Simulation summary

[r2SCAN+U] CuCd4O5 [#87]: ΔE_f = -1.16 eV/atom
[r2SCAN+rVV10] MnZn2Ga2P4 [#160]: ΔE_f = -0.41 eV/atom